Calculations on Mg4ZnS5 (P3m1, No. 156) with r²SCAN+rVV10 yield a net magnetic moment μ of 0.00 Bohr magnetons per atom. With r²SCAN+U, we obtain for Mo7O(P2O7)6 (Pm, No. 6) (remark: the magnetic order is undecided) a net magnetic moment μ of 0.00 Bohr magnetons per atom. Calculations on Ac2NiFeO6 (C2/m, No. 12) with r²SCAN+U yield a net magnetic moment μ of 0.60 Bohr magnetons per atom. Calculations on VFeB (P-62m) with DFT (PBE) yield a net magnetic moment μ of 0.06 Bohr magnetons per atom. With DFT (r2SCAN), we obtain for PdZrS2 (P3m1, No. 156) a net magnetic moment μ of 0.00 Bohr magnetons per atom. With DFT (r2SCAN), we obtain for Hf2Ni2Sn (Ama2, No. 40) a net magnetic moment μ of 0.00 Bohr magnetons per atom. With DFT (r2SCAN), we obtain for ScCoP (Pnma, No. 62) a net magnetic moment μ of 0.29 Bohr magnetons per atom. With r²SCAN+rVV10, we obtain for MnPtTe2S (P-3m1) a net magnetic moment μ of 0.00 Bohr magnetons per atom. With rev-vdW-DF2, we obtain for half-Heusler HfRhSb a net magnetic moment μ of 0.00 Bohr magnetons per atom. With r²SCAN+rVV10, we obtain for KNiPS4 (P42/mnm, No. 136) a net magnetic moment μ of 0.00 Bohr magnetons per atom. With DFT (r2SCAN), we obtain for ZrTiSn (P63/mmc, No. 194) a net magnetic moment μ of 0.00 Bohr magnetons per atom. With DFT (r2SCAN), we obtain for SmAu2Ge2 (P21/m, No. 11) (remark: 4f moments left out) a net magnetic moment μ of 0.00 Bohr magnetons per atom. With DFT (r2SCAN), we obtain for LiZrAu2Sn2 (I-42d, No. 122) a net magnetic moment μ of 0.00 Bohr magnetons per atom. Calculations on LaAuO3 (Pbcm, No. 57) with DFT (PBE) yield a net magnetic moment μ of 0.00 Bohr magnetons per atom. Calculations on C15 PuPt2 with DFT (PBE) yield a net magnetic moment μ of 1.74 Bohr magnetons per atom. With DFT (r2SCAN), we obtain for CaBe2Si2 (I4/mmm, No. 139) a net magnetic moment μ of 0.00 Bohr magnetons per atom.